First-principles data

MACE-MPA-0 (machine-learned potential) gives Ti3GeN2 (space group P63/mmc) (-0.75% biaxial strain in the (11-20) plane) a volume of 12 Å³/atom. HISS+SOC predicts that GaTi2N (space group P6_3/mmc, hexagonal) has a theoretical band gap of 0.0 eV. rVV10 gives AgNCO (space group Cmcm, orthorhombic) (at a pressure of 8 GPa) a theoretical band gap of 1.5 eV. PET-OMAD-S (machine-learned potential) predicts that BeNa2GeAs2 (space group P3m1, trigonal) has an energy of formation of -0.3 eV/atom. hybrid DFT (HSE06) gives YSc3Se3S3 (space group R3, rhombohedral) a density of 3.914 g/cm³, a mean distance to the nearest neighbour of 2.626 Å, a lattice constant a of 6.716 Å, a lattice constant c of 18.14 Å and a mean distance from the Y site to its 6 nearest neighbours of 2.797 Å. PET-OMat-S (machine-learned potential) gives zircon-type yttrium orthovanadate (-2% equibiaxial strain in (100)) an energy relative to the unstrained cell of 10.87 meV/atom and a mean in-plane stress, positive in tension of -6.633 GPa. AM05 gives Al5Ag2 (space group C2/m, monoclinic) a volume of 16 Å³/atom. DFT (PBEsol) predicts that Al3GaN3Sb (space group Cm, monoclinic) has a volume of 16 Å³/atom.